DFT results

Al-substituted α-Ga2O3 (R-3c) ([Al] = 1.3×10²¹ cm⁻³, 3.12% of Ga sites), periodically repeated neutral dopants, lattice constants fixed at the undoped r2SCAN values, no SOC by HSE06 on r²SCAN geometries (remark: not checked against measurements) => dopant scattering potential for electrons (rms matrix element times cell volume, between states 0.70 Å⁻¹ apart and 1.31 eV from the band edge) 27 eV Å³
tellurium-doped AlP (F-43m) with a dopant concentration of 7.6×10²⁰ atoms/cm³ (3.12% of the phosphorus replaced), periodically repeated neutral dopants, lattice constants fixed at the undoped r2SCAN values, no SOC by TASK on r²SCAN geometries (remark: not checked against measurements) => dopant scattering potential for electrons (rms matrix element times cell volume, between states 1.15 Å⁻¹ apart and 0.00 eV from the band edge) 120 eV Å³
heavily Br-doped In2O3 (Ia-3) with 2.08% substitution on the O sublattice (9.5×10²⁰ cm⁻³), periodically repeated neutral dopants, lattice constants fixed at the undoped r2SCAN values, no SOC by HSE06 on r²SCAN geometries (remark: not checked against measurements) => dopant scattering potential for electrons (rms matrix element times cell volume, between states 0.62 Å⁻¹ apart and 1.21 eV from the band edge) 27 eV Å³
InN:Te (P63mc, [Te] = 2.0×10²¹ cm⁻³, 6.25% of N sites), periodically repeated neutral dopants, lattice constants fixed at the undoped r2SCAN values, no SOC by TASK on r²SCAN geometries (remark: not checked against measurements) => dopant scattering potential for electrons (rms matrix element times cell volume, between states 0.55 Å⁻¹ apart and 1.44 eV from the band edge) 88 eV Å³
InSb (F-43m) with Sn on 6.25% of the In sites (9.0×10²⁰ cm⁻³), periodic array of neutral dopants, at the undoped r2SCAN+rVV10 lattice, no spin-orbit coupling by LAK on r²SCAN geometries (remark: not checked against measurements) => dopant scattering potential for electrons (rms matrix element times cell volume, between states 0.96 Å⁻¹ apart and 0.72 eV from the band edge) 95 eV Å³
2H-WS2 (P63/mmc) with I on 6.25% of the S sites (2.3×10²¹ cm⁻³), bulk layered crystal, periodic array of neutral dopants, at the undoped r2SCAN+rVV10 lattice, no spin-orbit coupling by TASK on r²SCAN+rVV10 geometries (remark: not checked against measurements) => dopant scattering potential for electrons (rms matrix element times cell volume, between states 1.14 Å⁻¹ apart and 0.01 eV from the band edge) 55 eV Å³
chlorine-doped InP (F-43m) with a dopant concentration of 6.1×10²⁰ atoms/cm³ (3.12% of the phosphorus replaced), periodic array of neutral dopants, at the undoped r2SCAN+rVV10 lattice, site symmetry m, no spin-orbit coupling by HSE06 on r²SCAN geometries (remark: not checked against measurements; the host is distorted throughout the cell) => dopant scattering potential for electrons (rms matrix element times cell volume, between states 0.93 Å⁻¹ apart and 0.90 eV from the band edge) 82 eV Å³
heavily Ti-doped α-Ga2O3 (R-3c), [Ti] = 6.5×10²⁰ cm⁻³ (1.56% of Ga sites), neutral dopant array, unrelaxed cell (undoped r2SCAN lattice), site symmetry 1, SOC off by TASK on r²SCAN geometries (remark: not checked against measurements; another form is close in energy, and other methods may prefer it) => dopant scattering potential for electrons (rms matrix element times cell volume, between states 0.59 Å⁻¹ apart and 1.04 eV from the band edge) 41 eV Å³
Te-doped 2H-MoS2 (P63/mmc) with 1% of S sites substituted (3.7×10²⁰ cm⁻³), bulk layered structure, periodically repeated neutral impurities, r2SCAN+rVV10 lattice of the pure host, spin-orbit coupling not included by TASK on r²SCAN+rVV10 geometries (remark: not checked against measurements) => dopant scattering potential for electrons (rms matrix element times cell volume, between states 0.79 Å⁻¹ apart and 0.01 eV from the band edge) 2 eV Å³
cubic diamond (Fd-3m) with 1.56% substitution of C by Bi (dopant density 2.8×10²¹ cm⁻³), periodically repeated neutral dopants, lattice constants fixed at the undoped r2SCAN values, no SOC by r²SCAN (remark: not checked against measurements; its carriers are neither clearly free nor bound) => dopant scattering potential for electrons (rms matrix element times cell volume, between states 0.88 Å⁻¹ apart and 0.00 eV from the band edge) 19 eV Å³
InAs (F-43m) with Hf on 3.12% of the In sites (5.6×10²⁰ cm⁻³), periodic array of neutral dopants, at the undoped r2SCAN+rVV10 lattice, no spin-orbit coupling by r²SCAN (remark: not checked against measurements; dopant states pin the Fermi level, so the carrier count is an estimate) => dopant scattering potential for electrons (rms matrix element times cell volume, between states 0.90 Å⁻¹ apart and 1.27 eV from the band edge) 130 eV Å³